| Compound | Space group | System | Functional | Remark | Electron affinity [eV] | observed |
|---|---|---|---|---|---|---|
| HfZrSe2S2 | - | sheet | DFT (PBEsol) | - | 5.3 | - |
| Ge4H | - | sheet, F substitution at the outermost H sites | DFT (PBE) | - | 7.1 | - |
| HfZrP2ICl | - | sheet | WC | - | 4.5 | - |
| zinc-blende gallium(III) arsenide(110) surface | F-43m | 8.0 Å slab | PBEsol+D3(BJ) | - | 4.0 | electron affinity = 4.07 eV (single crystal, (110) face, photoelectric threshold minus gap) |
| Ga2TeS | - | sheet | r2SCAN meta-GGA | doubtful | 4.2 | - |
| CsGaS2-mC16 | C2/c | (001) surface, 13.8 Å film | HSE06 hybrid DFT | - | 2.3 | - |
| SnPb3O4 | I4mm | sheet, 2-layer slab | rev-vdW-DF2 | doubtful | 3.4 | - |
| disilicon dinitride oxide(010) surface | Cmc21 | 11.0 Å slab | DFT-LDA | - | 3.7 | - |
| zircon-type calcium chromate(110) surface | - | 5.2 Å slab | WC | doubtful | 4.6 | - |
| SrH4O3 | Pmc21 | sheet, 2-layer slab | revPBE+D3(BJ) | - | 2.0 | - |
| In6Ga2Se6TeS | - | sheet | revTPSS | doubtful | 4.2 | - |
| wurtzite CuCl | P63mc | (11-20) surface, 7.5 Å film | DFT (PBEsol) | - | 4.0 | - |
| Zn3S2Se | P3m1 | (11-20) surface, 5.8 Å film | PBE+D3(BJ) | - | 3.6 | - |
| MoSTe | - | sheet | DFT (PBEsol) | doubtful | 4.8 | - |
| rhombohedral Bi2Se3 | R-3m | sheet, 2 layers | HSE06@PBE | - | 4.9 | - |
| HfSiTe4(110) surface | Cmc21 | 3.8 Å slab | HSE06 hybrid DFT | - | 3.4 | - |
| ScBiSb2Se6 | - | sheet | DFT-LDA | doubtful | 5.2 | - |
| boron phosphide | P63/mmc | sheet, 2-layer slab | r2SCAN meta-GGA | - | 4.7 | - |
| zinc-blende cadmium selenide(110) surface | - | 10.8 Å slab | PBE+D3(BJ) | - | 4.3 | CdSe (P63mc): electron affinity = 4.95 eV (approximate value) |
| In4Se3S | Cm | sheet, 2 layers | HSE06@PBE | doubtful | 4.4 | - |
| cesium hexaiodostannate(111) surface | Fm-3m | 6.7 Å slab | r2SCAN meta-GGA | - | 5.1 | - |
| Cd3Zn3TeS2Se3(10-10) surface | P31m | 6.3 Å slab | DFT (PBE) | - | 3.8 | - |
| hafnia(100) surface | Pca21 | 10.4 Å slab | PW91 | - | 3.0 | HfO2 (phase not stated): electron affinity = 2.5 eV |
| cesium hexafluoroantimonate(11-20) surface | R-3 | 8.2 Å slab | DFT (PBE) | - | 4.4 | - |